| Formula | System | Functional | Remark | Result |
|---|---|---|---|---|
| amorphous In-Ga-Zn-O (In:Ga:Zn = 2:1:3) | O atom (bonded to 2 In and 1 Zn; 3.75 Å from the defect) at an O vacancy holding one H (charge -1; as H on metal; the missing O was bonded to 2 In and 2 Zn; nearest metals Zn at 1.7 Å, In at 1.8 Å, Zn at 2.0 Å, In at 2.4 Å and In at 3.5 Å) | HSE06 on r²SCAN geometries | such values missed their lab check; a learned potential made the glass; it may ionize in a larger cell; metals trap two of the electrons, and in HSE06 such forms are almost never as stable as charge +1 | C_Q (e²qQ/h) of ¹⁷O -5.14 MHz |
| amorphous In-Ga oxide (In:Ga = 1:5) | O atom (bonded to 1 In and 2 Ga; 3.44 Å from the defect) at an O vacancy holding one H (charge -1; as H on metal; the missing O was bonded to 1 In and 2 Ga; nearest metals Ga at 1.6 Å, Ga at 2.0 Å, In at 2.2 Å, Ga at 3.3 Å and Ga at 3.3 Å) | HSE06 on r²SCAN geometries | such values missed their lab check; a learned potential made the glass; metals trap two of the electrons, and in HSE06 such forms are almost never as stable as charge +1 | C_Q (e²qQ/h) of ¹⁷O 5.71 MHz |
| amorphous InZnO_x (In/Zn = 1/2) | O atom (bonded to 1 In and 3 Zn at 1.94 to 2.18 Å), defect-free, melt-quenched sample 6 | r²SCAN | such values missed their lab check; a learned potential made the glass | C_Q (e²qQ/h) of ¹⁷O 2.70 MHz; asymmetry ηQ of the quadrupole coupling tensor 0.76 |
| a-Ga2O3 | O atom (bonded to 3 Ga; 3.60 Å from the defect) at interstitial H (charge -1; as H on metal; nearest metals Ga at 1.6 Å, Ga at 2.0 Å, Ga at 2.7 Å, Ga at 2.9 Å and Ga at 2.9 Å) | HSE06 on r²SCAN geometries | such values missed their lab check; a learned potential made the glass; usually not the lowest form at this charge | C_Q (e²qQ/h) of ¹⁷O 5.31 MHz |